DFT results

According to B2GP-PLYP-D3(BJ)//ωB97X-D3(BJ), the gas-phase electron-impact dissociative ionization RuF(CO)2 + e⁻ → F⁺ + Ru(CO)2 + 2e⁻ (remark: not checked against measurements) has a thermochemical threshold at 0 K of 21.94 eV.

At the r2SCAN+rVV10 level, a shorted capacitor of tetragonal (P4mm) PbTiO3 (001) between TiN(001) electrodes (17 cation planes thick, ending in TiO2, rock-salt TiN strained to fit the film, abrupt single-domain model, planes counted from the interface that the polarization points away from) (remark: not checked against measurements; the electrode is strained by up to 8.1%) shows an out-of-plane polar shift between the cation and anion sublattices at cation layer 7 of 0.31 Å, an out-of-plane polar shift between the cation and anion sublattices at cation layer 8 of 0.41 Å, an out-of-plane polar shift between the cation and anion sublattices at cation layer 9 of 0.30 Å, an out-of-plane polar shift between the cation and anion sublattices at cation layer 10 of 0.38 Å, an out-of-plane polar shift between the cation and anion sublattices at cation layer 11 of 0.28 Å and an out-of-plane polar shift between the cation and anion sublattices at cation layer 12 of 0.34 Å.

According to scalar-relativistic Hartree-Fock, an isolated system of one neutral nitrogen atom and one neutral sulfur atom (lowest state found, E(AB) − E(A) − E(B)) (remark: not checked against measurements) has a pair interaction energy at an interatomic distance of 0.8 Å of 70.37 eV, a pair interaction energy at an interatomic distance of 0.9 Å of 38.03 eV, a pair interaction energy at an interatomic distance of 1 Å of 19.11 eV, a pair interaction energy at an interatomic distance of 1.1 Å of 8.464 eV, a pair interaction energy at an interatomic distance of 1.2 Å of 2.773 eV and a pair interaction energy at an interatomic distance of 1.3 Å of 0.008 eV.

At the r2SCAN+rVV10 level, a parallel bilayer of WSi2N4 midway between AbBcBbA BcCaCcB and AbBcBbA CaAbAaC stacking (stacking written from the bottom layer up, anion sites capitalized, field D/ε0 applied normal to the layers, positive toward the top, no relaxation in the field) (remark: not checked against measurements) shows an energy relative to AbBcBbA BcCaCcB stacking at 2 V/nm of 13.77 meV per unit cell.

According to r2SCAN on r2SCAN+rVV10 geometries, an N atom (in BCl2H5HfN3; bonded to 2 H, B and Hf) of the adsorbed product of the step Hf-N-H* + BCl3 → Hf-N-BCl2* + HCl (earlier: HfCl4 binds at N-H and loses Cl as HCl, then NH3 replaces the grafted group's Cl with NH2, releasing HCl (three times)) on NH2- and NH-covered beta-phase Si3N4(0001) (6.0 and 6.0 per nm², respectively) (at a coverage of 0.67/nm²) (remark: the product may have lower forms) has a Q_Bader of N (ground state) of -1.55 e, a net Bader charge of the core-ionized nitrogen atom, core-hole charge included of -1.42 e and an adsorbate Bader electron gain in the core-hole state (overstates charge transfer) of 0.18.

At the transition-state theory on r2SCAN+rVV10 level, the reaction HfCp2Cl2 → HfC10H8Cl* + H* + H* + Cl* (in which further bonds part too; HfCp2Cl2 = dichlorobis(cyclopentadienyl)hafnium) on clean (110) surface of tungsten (A = 1.13 nm², P = 10 Pa) (remark: this method missed its lab check on sticking probabilities; other bonds change too; the adsorbed molecule has a nearly broken bond; the saddle covers only part of the step; the saddle may be that of another motion; with estimated vibrations) shows an Arrhenius Ea of the reaction from the adsorbed state at 250 °C of 0.06 eV, a log10 of the frequency factor for reaction of the adsorbed molecule in s⁻¹ at 250 °C of 13.1 and a decadic logarithm of the rate coefficient in s⁻¹ for reaction out of the adsorbed state at 250 °C of 12.6.

At the RPBE//rev-vdW-DF2 level, cyclo[CCHCHCHCHCH]* → cyclo[CCCHCHCHCH]* + H* on C54-type TiSi2(111) with Si termination (remark: not checked against measurements) shows a reaction energy with each species adsorbed separately of 0.07 eV.

According to r²SCAN, wurtzite-type Al0.83Sc0.17N with lutetium substituted on 2.08% of the cation sites (zero external stress, random alloy modelled by one Al39Sc8LuN48 SQS, no domain walls) (remark: not checked against measurements) has an e33 of 1.88 C m⁻², an e31 of -0.65 C m⁻², an e15 of -0.29 C m⁻² and a clamped-film piezoelectric coefficient e31,f of -1.47 C m⁻².

According to HSE06, interstitial nickel (Ni(i)) in m-hafnium dioxide (charge +3, spin 1/2, about C1 symmetry, nucleus: O with 1 Ni at 1.83 Å and 3 Hf at 2.18 to 2.22 Å, 1.83 Å from the atom with the most spin, the lower in isotropic coupling's size of 2 such) has a principal component of A(¹⁷O) with the smallest absolute value of 4.98 MHz, an oxygen-17 hyperfine interaction tensor eigenvalue with the middle absolute value of -6.14 MHz, a largest-magnitude principal value of the ¹⁷O hyperfine tensor of -11.3 MHz and a core correction A1c to the ¹⁷O Fermi-contact hyperfine coupling of -3.30 MHz.

At the ωB97M-V//r2SCAN+rVV10 level, the reaction Mg(NMe2)2* → Mg vacancy + Mg(NMe2)2(g) at a top Mg atom (originally bonded to 5 F) on (110) MgF2 surface (surface unit cell of 1.58 nm²) (remark: not checked against measurements; a state may be metastable) shows a desorption energy of the volatile etch product of 3.66 eV.

At the HSE06 on r2SCAN geometries level, an O atom (neighbours Ga at 1.85 Å (which has 3 O), Ga at 1.86 Å (4 O), Ga at 1.97 Å (5 O); 2.99 Å from the defect) at an O vacancy (charge +1; the missing O was bonded to 4 Ga; nearest metals Ga at 1.9 Å, Ga at 2.2 Å, Ga at 2.3 Å, Ga at 2.4 Å and Ga at 3.5 Å) in amorphous indium gallium oxide with an atomic In:Ga ratio of 1:5 (remark: a learned potential made the glass; it may ionize in a larger cell; this form is never the stable one in HSE06) shows a s-orbital spin population in the atom's PAW sphere of 0.008 electrons and a p-electron spin moment of the atom within its PAW sphere of 0.033 electrons.

At the transition-state theory on r2SCAN+rVV10 level, the reaction AlMe3 → C3H8Al* + H* (by C-H scission; AlMe3 = trimethylaluminium) at a full inhibitor layer of butanethiol (bound by BuSH → C4H9S* + ½ H2; 5.7 per nm²), less one molecule per cell, on bare Ru(0001) (1.57 nm² cell, gas at 10 Pa) (remark: not checked against measurements; from a constrained structure, not a true saddle; the top may be a constrained point on the way into the layer; with estimated vibrations) shows an Arrhenius Ea of the reaction from the adsorbed state at 250 °C of 0.04 eV, a log10 of the frequency factor for reaction of the adsorbed molecule in s⁻¹ at 250 °C of 10.5, a decadic logarithm of the rate coefficient in s⁻¹ for reaction out of the adsorbed state at 250 °C of 10.1 and a lg of the reactive collision probability at the surface at 250 °C of -2.9.

According to r2SCAN on HSE06 geometries, a strontium vacancy defect (Vac(Sr)) in antiferrodistortive strontium titanium oxide (charge -1, spin 1/2, about C1 symmetry, nucleus: O with 2 Ti at 1.88 to 2.07 Å and 2 Sr at 2.65 to 2.71 Å, 2.74 Å from the atom with the most spin, mean of 2 alike) (remark: this charge is never the stable one; some of the distortion may be the host's own) has a ∫(ρ↑ − ρ↓) dV over the atom's Voronoi cell of 0.035 electrons.

According to r²SCAN, the fluorine-vacancy pair (F(N)–Vac(Ga)) in wurtzite gallium(III) nitride (q = -1) (remark: such values missed their lab check, which had only other elements) has a Ga 2p core-electron binding energy shift ΔCEBE referenced to defect-free bulk (initial-state model, mean of 2 atoms at a distance of 2.5 Å from the defect centre) of 0.51 eV, a Ga 2p initial-state CLS (binding-energy scale, perfect-crystal reference) of one atom at a distance of 2.6 Å from the defect centre of 0.49 eV, a Ga 2p core-electron binding energy shift ΔCEBE referenced to defect-free bulk (initial-state model, mean of 2 atoms at a distance of 3.3 Å from the defect centre) of -0.80 eV, a Ga 2p core-electron binding energy shift ΔCEBE referenced to defect-free bulk (initial-state model, mean of 2 atoms at a distance of 3.8 Å from the defect centre) of -0.84 eV and a Ga 2p core-electron binding energy shift ΔCEBE referenced to defect-free bulk (initial-state model, mean of 2 atoms at a distance of 4.1 Å from the defect centre) of -0.87 eV.

At the r2SCAN + a wind-force scattering model level, the vacancy-mediated jump of one Mo solute atom into an adjacent vacant Ta site in tantalum metal (space group Im-3m, #229) (hop length 2.86 Å, hop vector (0.5, 0.5, 0.5) in units of the lattice vectors a, b, c) (remark: this method missed its lab check; its sign is often wrong in transition metals) shows an electron-wind coefficient K = Z*_wind ρ for current along the jump (negative for a push along the electron flow) of 128 uOhm cm.

According to RPBE//r2SCAN+rVV10, the reaction NMe2* + H* → HNMe2 (ligand's removal by adsorbed hydrogen; following HNMe2 → NMe2* + H*) on clean molybdenum (110) surface (surface cell area 1.12 nm²) (remark: not checked against measurements) has an E_act of 1.56 eV and an overall activation energy, largest rise from any state to a later one, with desorption included of 1.56 eV.

According to r2SCAN-D4/SMD//B3LYP-D4 with no outer waters and a literature proton hydration energy, the aqueous acid–base equilibrium [GeCl2(OH)2(H2O)] ⇌ H⁺ + [GeCl2(OH)3]⁻ (remark: the same calculation in ωB97M-V/SMD missed its lab check; the method's mean absolute error on like measurements is 4.0 log units) has a pK_a at 25 °C of -2.6.

At the HSE06 level, silicon on the carbon site (Si(C)) in 4H-carborundum (at the k site of C, total magnetic moment 1 μ_B for q = +1 and 0 μ_B for q = 0) shows a mass-weighted displacement ΔQ between charge states +1 and 0 of 0.71 amu^½ Å and a largest single-atom relaxation between charge states +1 and 0 of 0.05 Å.

At the ωB97M-V/SMD//B3LYP-D4 with no outer waters level, the aqueous conversion of [Zr(C2O4)(OH)3(H2O)]⁻ (distorted octahedral, singlet, ligand bound by 2 carboxyl O) to [Zr(C2O4)(OH)3]⁻ (trigonal bipyramidal, singlet, ligand bound by 2 carboxyl O) (balanced by liquid water; ligand, in any protonation state: oxalate) (remark: not checked against measurements) shows a Gibbs energy change under standard-state conditions at 25 °C of 16.1 kJ mol⁻¹.

According to binary-encounter-Bethe (BEB) theory on Hartree-Fock orbitals with an ωB97M-V threshold, gaseous RuCp(SiH3)(CO)2 (name: dicarbonyl(cyclopentadienyl)(silyl)ruthenium) (remark: not checked against measurements; Hartree-Fock's electronic state may differ from DFT's) has a maximum total electron ionization cross section σ_max of 23.8 Å² and an electron energy at the peak of the ionisation cross section of 80 eV.

At the rev-vdW-DF2 level, the elementary step NH3* → NH2* + H* at the N/Ti-terminated (100) surface of TiN shows a TS N···H distance (bond cleavage) of 1.51 Å, an imaginary frequency of the transition state (magnitude, rigid slab) of 634 cm^-1, a Bader charge on the adsorbate in the transition state (net) of -0.13 e and a zero-point energy correction to the forward activation energy of -0.17 eV.

At the r2SCAN + transition-state theory with a kT/h prefactor level, normal In-O bond near the interface of a-Al2O3 on a-InGaZn4O7 (2.0 Å into the amorphous InGaZn4O7 from interface 2, total charge 0, reaction: In-O + H2 → In-H + H-O) (remark: one path at one site in one model; not checked against measurements) shows a base-10 logarithm of the zero-point-corrected forward rate in s⁻¹ at 125 °C of 3.3, a base-10 logarithm of the zero-point-corrected forward rate in s⁻¹ at 400 °C of 7.5, a log10 k_−1 (k_−1 in s⁻¹, reverse step, ZPE-corrected) at 125 °C of 8.1 and a log10 k_−1 (k_−1 in s⁻¹, reverse step, ZPE-corrected) at 400 °C of 10.3.

According to rev-vdW-DF2 on r2SCAN+rVV10 geometries, the reaction Si-O + HF → Si-F + H-O of one molecule with one Si-O bond in Al2SiO5 in non-crystalline form (attack at Si with 4 O nearest neighbors, breaking a typical 1.7 Å bond to O, which has 2 Si and 1 Al neighbors and bond angles of 92° and 139° with that bond) (remark: the same calculation in r2SCAN+rVV10 missed its lab check on reaction energies; a learned potential made the glass; other bonds change too; the search is unsure in glasses with a metal; includes a lasting rearrangement of the glass) has an energy change on reaction, starting from the free gas and the gas-free glass (negative when favoured) of -0.03 eV.

At the transition-state theory on ωB97M-V//r2SCAN+rVV10 level, the reaction OH* + BuNH2 → C4H10N* + H2O (BuNH2 = butylamine) on methyl-functionalized amorphous SiO2 (model of SiOCH) with 2.8 Si-CH3/nm² and 1.4 OH/nm² (A = 1.45 nm², P = 10 Pa) (remark: not checked against measurements; one patch of a glass that a learned potential made; the slab may have a lower form) shows an Ea for desorption of the gaseous product (Arrhenius, 250 °C) of 0.28 eV and a log10 k_des (k_des in s⁻¹) for the gaseous product at 250 °C of 12.3.